r2SCAN+rVV10 predicts that C11H17N5O5 (C2) has a m_h* (∥ b) of 4.3 m0 and an effective hole mass parallel to a of 7.3 m0.